r²SCAN run on amorphous InGaZnO4 of low density (5.24 g/cm³), In atom (neighbours O at 2.06, 2.07, 2.21 and 2.45 Å; H at 1.90 Å; nearest metal Zn at 2.80 Å; 1.9 Å from the defect) at an O vacancy holding one H (charge 0; as H on metal; the missing O was bonded to 1 In and 2 Zn; nearest metals Zn at 1.9 Å, In at 2.4 Å, Zn at 2.9 Å, Ga at 3.1 Å and Ga at 3.4 Å) (remark: not checked against measurements; a learned potential made the glass; the structure isn't a minimum in HSE06; this method's Ga and In couplings were 30 to 70% too small in two measured radicals; the isotropic part lacks core polarization; this form is never the stable one in HSE06) finished: isotropic ¹¹⁵In hyperfine coupling = 355 MHz, principal ¹¹⁵In hyperfine value (smallest in size) = 341 MHz, principal ¹¹⁵In hyperfine value (middle in size) = 343 MHz, principal ¹¹⁵In hyperfine value (largest in size) = 383 MHz